## amorphous form of InGaZnO4, O atom (bonded to 2 In and 2 Zn; 3.43 Å from the defect) at interstitial H (charge -1; as H on metal; nearest metals Ga at 1.6 Å, Zn at 1.8 Å, Ga at 2.9 Å, In at 3.0 Å and Ga at 3.2 Å)
r2SCAN meta-GGA results
remark: such values missed their lab check; a learned potential made the glass; usually not the lowest form at this charge
¹⁷O quadrupolar coupling constant C_Q: -3.45 MHz
ηQ: 0.89